Calculated properties

compound; space group; case; theory; Sn isomer shift relative to CaSnO3 or SnO2 [mm/s]; Sn quadrupole splitting [mm/s]; electric field gradient Vzz at Sn [×10²¹ V/m²]; Sn quadrupolar asymmetry parameter ηQ
SnSiSe3; P21/c; 119Sn nuclear gamma resonance (NGR) spectrum; r2SCAN+rVV10; 3.61; 1.03; -12.4; 0.07
stannous oxide; Cmce; 119Sn nuclear gamma resonance (NGR) spectrum; r2SCAN+rVV10; 3.00; 2.43; -29.2; 0.15